3R-MoSe2 (space group R3m), ε_[0001] = +2%, uniaxial by LAK -> hole mass (harmonic mean over directions) 1.013 m_e; vs lab value: MoSe2 (phase not stated): hole mass 0.75 m_e (monolayer, spin-resolved, heavier of two spin-split valence bands)
B2 Ba1 O6 Pb1 (space group R-3) by DFT (LDA) -> hole mass (harmonic mean over directions) 2.653 m_e